Calculated properties

With HSE06 hybrid DFT, we obtain for a cadmium vacancy defect adjacent to a sodium substitutional on cadmium (v_Cd–Na_Cd) in sphalerite-type CdTe (in its lowest form at each charge) (remark: the pair may not be bound; not checked against measurements) a lowest principal value of the defect elastic dipole, q = -3, Fermi energy at the valence-band maximum (expansion positive) of -4.8 eV, a middle of the three eigenvalues of the elastic dipole P, charge state q = -3, Fermi level pinned at the VBM, P > 0 for expansion of -4.5 eV and a largest principal elastic dipole component, q = -3, Fermi level referenced to and set at the VBM (positive sign for lattice dilation) of -4.2 eV.